hydroxylated (101) surface of α-cristobalite SiO2, 4.9 OH nm⁻², all single silanols, reaction O-SiMe3* + HfCl4 → O-HfCl3* + SiMe3Cl (inhibitor's displacement; following O-H* + SiMe3(NMe2) → O-SiMe3* + HNMe2; the grafted Si is bonded to one O of the surface), periodic surface cell, 1.63 nm²
functional: r2SCAN+rVV10
length of the newly formed Hf-O bond in the product: 1.91 Å